Computed values

Task: estimate the r²SCAN+D3(BJ) result for CdHg2S2Se (#5).
Answer: lattice constant a 7.010 Å, lattice constant b 4.286 Å and lattice constant c 9.722 Å